First-principles data

According to DD-RSH-CAM, interstitial Ti in zinc-blende ZnS (F-43m) (remark: the guest may have taken a host atom's site) has a Ti–S nearest-neighbour bond length for charge 0 of 2.45 Å.